PBEsol run on tetragonal LaAg2Al2 [I4/mmm, no. 139] (remark: without LO-TO splitting) finished: top zone-centre optical mode = 344 cm^-1
PBEsol run on orthorhombic Sc4Se3O4 [Amm2, no. 38] (remark: without LO-TO splitting) finished: top zone-centre optical mode = 541 cm^-1
PBEsol run on Au2PdSn [R3m] (remark: without LO-TO splitting) finished: top zone-centre optical mode = 179 cm^-1
HSE06 run on rhombohedral BaPtZnIn [R3m, no. 160] (remark: without LO-TO splitting) finished: top zone-centre optical mode = 178 cm^-1
HSE06 run on cubic RhPtGe [F-43m, no. 216] (remark: without LO-TO splitting) finished: top zone-centre optical mode = 246 cm^-1
PBEsol run on tetragonal Y2SiMoO8 [I-4, no. 82] (remark: without LO-TO splitting) finished: top zone-centre optical mode = 875 cm^-1
r2SCAN+rVV10 run on rhombohedral BaAs2Te4 [R-3m, no. 166] (remark: without LO-TO splitting) finished: top zone-centre optical mode = 194 cm^-1
PBEsol run on rhombohedral MgHg3SeTe3 [R3m, no. 160], (0001) biaxial strain, ε = +1.6% (remark: without LO-TO splitting) finished: top zone-centre optical mode = 250 cm^-1
PBEsol run on tetragonal NbWMo2Si8 [P4/mmm, no. 123] (remark: without LO-TO splitting) finished: top zone-centre optical mode = 432 cm^-1
HSE06 run on L12 NbIr3, uniaxially strained by +2% along [111] (remark: without LO-TO splitting) finished: top zone-centre optical mode = 189 cm^-1
r²SCAN run on tetragonal GdSeF [P4/nmm, no. 129], keeping the GdSF lattice (remark: without LO-TO splitting) finished: top zone-centre optical mode = 354 cm^-1
r²SCAN run on CdHgSTe [Pmm2], -0.8% biaxial strain in the (001) plane (remark: without LO-TO splitting) finished: top zone-centre optical mode = 258 cm^-1
r2SCAN+D3(BJ) run on monoclinic H4SnP2F2 [C2/m, no. 12], (001) biaxial strain, ε∥ = -3%, ε⊥ = 0 (remark: without LO-TO splitting) finished: top zone-centre optical mode = 2506 cm^-1
PBEsol run on cubic NbV3C4 [Pm-3m, no. 221] (remark: without LO-TO splitting) finished: top zone-centre optical mode = 736 cm^-1
HSE06 run on Sc3MgIn2 [P4/mmm] (remark: without LO-TO splitting) finished: top zone-centre optical mode = 269 cm^-1
MACE-MPA-0 (machine-learned potential) run on tetragonal Ba2SeH2 [I4/mmm, no. 139] (remark: without LO-TO splitting) finished: top zone-centre optical mode = 887 cm^-1
PBEsol run on monoclinic Sr2LuAsO6 [C2/m, no. 12] (remark: without LO-TO splitting) finished: top zone-centre optical mode = 768 cm^-1
r²SCAN run on rhombohedral GaAlO3 [R3c, no. 161] (remark: without LO-TO splitting) finished: top zone-centre optical mode = 729 cm^-1
HSE06 run on PtCuAgZn [P4mm] (remark: without LO-TO splitting) finished: top zone-centre optical mode = 207 cm^-1
r2SCAN+D3(BJ) run on BaBi2O4 [C2/m] (remark: without LO-TO splitting) finished: top zone-centre optical mode = 665 cm^-1
r²SCAN run on LaAuZnSb2 [P3m1] (remark: without LO-TO splitting) finished: top zone-centre optical mode = 176 cm^-1
PBEsol run on rhombohedral Hg3Cd2Se5 [R3m, no. 160] (remark: without LO-TO splitting) finished: top zone-centre optical mode = 186 cm^-1
PBEsol run on orthorhombic GaAl3Sb3As [Pmm2, no. 25], (100) biaxial strain, ε∥ = +1.5%, ε⊥ = 0 (remark: without LO-TO splitting) finished: top zone-centre optical mode = 330 cm^-1
HSE12 run on CaZnAl [F-43m] (remark: without LO-TO splitting) finished: top zone-centre optical mode = 215 cm^-1